| Compound | Space group | Method | Remark | Energy of formation [eV/atom] |
|---|---|---|---|---|
| InAgSiSe4 | I-4 | MS1 | - | -0.42 |
| Al3In4Sb6As | R3m | DFT (LDA) | - | -0.13 |
| Hf2MoSb | P4/mmm | PET-OMat-S (machine-learned potential) | - | -0.27 |
| TiNb3W2Al2 | I4mm | SCAN | doubtful: it includes the strain energy of another functional's geometry | -0.21 |
| YRh2B2 | Fddd | DFT (r2SCAN) | - | -0.77 |
| scandium(III) selenide (Sc2Se3) | R-3c | PET-OMAD-S (machine-learned potential) | - | -1.68 |
| Zr4Te3S | Pm | hybrid DFT (HSE06) | - | -1.14 |
| Pb3SSe2 | C2/c | DFT (r2SCAN) | - | -0.68 |
| Ba2H2Br3Cl | Pm | DFT (r2SCAN) | - | -2.04 |
| ZrMoHfCN2 | Cmcm | DFT (r2SCAN) | - | -1.11 |
| GaAl5 | C2 | r2SCAN+SOC | - | 0.19 |
| BeNaN | Cmce | DFT (PBEsol) | - | -0.67 |